Calculated properties

According to PBEsol+DMFT at 600 K with a fixed double counting, paramagnetic, Pt2Mo-type VNi2 (Immm) (double counting: fixed, kelvin: 600) has a paramagnetic DMFT band gap of 0.0 eV, a correlation-induced mass enhancement calculated with DMFT of 1.4, a γ per formula unit (DMFT) of 8.3 mJ/(mol K²), a DMFT long-time local moment along one axis in the paramagnetic state, maximum over sites of 0.2 μB and a largest unscreened (instantaneous) local moment along one axis within DMFT of 1.89 μB.